[GGA-PBE] Sr₂PtSO₆ (No. 87): hole eff. mass (directional harmonic avg.) = 1.741 m_e
[PET-MAD-S 1.6+D3(BJ) (machine-learned potential)] cubic CsSnBr₃: longitudinal wave speed cL in a polycrystal = 2.930 km s⁻¹, polycrystalline shear wave velocity = 1.535 km s⁻¹, θD from elastic constants = 151.0 K
[MACE-MPA-0 (machine-learned potential)] ordered PtIn₁.₅Ga₀.₅ (No. 115), ε_[100] = -1%, uniaxial: ΔE vs. the undeformed cell = 0.451 meV/atom, uniaxial stress (tension positive) = -0.645 GPa
[revPBE] Heusler CuRh2Sn (Fm-3m): DOS within ~0.2 eV of EF = 0.402 states/eV per atom, mean Fermi velocity ⟨vF⟩ = 5.060 10⁵ m/s
[GGA-PBE] AuGaTe2 (P3m1): heat of formation = -0.16 eV atom⁻¹
[r²SCAN] CaCu5-type YCu5 (P6/mmm), -0.5% biaxial strain in the (0001) plane: out-of-plane strain normal to (0001) = 0.425 %
[GGA-PBE] Co2NiSi6 (I4/mmm): lattice parameter along the a axis = 3.797 Å, c-axis lattice parameter = 16.13 Å, density = 4.926 g/cm3, mean nearest-neighbour (NN) spacing = 2.313 Å, d_min(Ni–first shell) = 2.345 Å, largest Ni–ligand distance in the first coordination shell = 2.345 Å
[optB88-vdW] ReSSe (No. 164) (remark: without LO-TO splitting): top zone-centre optical mode = 376 1/cm